Calculated properties

1. Cu4Sc3Ge4 [Immm]: DFT (r2SCAN) computed band gap 0.00 eV
2. Ir3Si [I4/mcm]: DFT (r2SCAN) spin polarisation of the current, negative for the minority spin 0.00 %, lowest plasma frequency of any direction 2.44 eV, highest plasma frequency of any direction 2.82 eV, resistivity times mean free path 19.4 10⁻¹⁶ Ω m², resistivity times mean free path, along the best axis 18.4 10⁻¹⁶ Ω m², resistivity times mean free path, along the worst axis 19.9 10⁻¹⁶ Ω m²
3. Al4CaO7 [C2/c]: hybrid DFT (HSE06) computed band gap 5.83 eV
4. Ho5SiS5 [Cm]: Meep, on r2SCAN wire-grid extinction ratio at 365 nm 9.1 dB, wire-grid transmittance at 365 nm 78 %
5. Zr5VSb2 [I4/mcm]: DFT (r2SCAN) density 7.16 g/cm³, energy above competing phases 6 meV/atom, cohesive energy 5.34 eV/atom, states at Fermi level 0.86 per eV per atom
6. TaTiHoO6 [P2_1/c]: r2SCANh volume 11.6 Å³/atom
7. ScNaCl4 [Pbcn], (110) face: DFT (r2SCAN) surface energy 0.12 J/m2
8. CdAg2SiTe3Se [Cm]: hybrid DFT (HSE06) computed least direct gap 1.09 eV, computed band gap with spin-orbit coupling 0.95 eV, density 5.63 g/cm³, energy above competing phases 34 meV/atom
9. GaScZnO4 [P4_322]: r2SCAN+rVV10 shear modulus 78 GPa, Young's modulus 205 GPa
10. TlAgPbAs2S5 [P-1]: r2SCANh (remark: without LO-TO splitting) highest zone-center phonon frequency 386 cm-1
11. filled beta-Mn-type Pt2Mo3N: r2SCAN, from the optical spectrum plasma energy of the free electrons 1.22 eV
12. GaFe3Si2 [P-3m1]: DFT (r2SCAN) net magnetic moment 0.00 μB/atom
13. AlMg2AgS4 [I-42m]: HSE06+D3 formation energy -1.25 eV/atom
14. Zn2AgBO4 [I-42m]: ensemble Monte Carlo (on r2SCAN's valleys corrected by HSE06) (remark: still rising where the simulation ends) maximum drift velocity of electrons 2.55 10⁷ cm/s
15. Hg2In5Te2 [Cmce], (100) surface: r2SCAN+rVV10 work function 4.62 eV
16. Cr2YLaO8 [I-4m2]: Meep, on r2SCAN+U with the gap of HSE06 wire-grid extinction ratio at 365 nm 0.6 dB, wire-grid transmittance at 365 nm 94 %